According to GGA-PBEsol, LaLi<sub>2</sub>NaP<sub>2</sub> (P-3m1) has an elastic stiffness constant C<sub>13</sub> of 26.11 GPa, an elastic stiffness constant C<sub>33</sub> of 83.21 GPa, an elastic stiffness constant C<sub>44</sub> of 49.06 GPa, a polycrystalline Poisson's ratio ν (Hill average) of 0.173, a longitudinal wave velocity of the polycrystalline aggregate of 5.657 km/s and a polycrystalline transverse sound velocity of 3.558 km/s.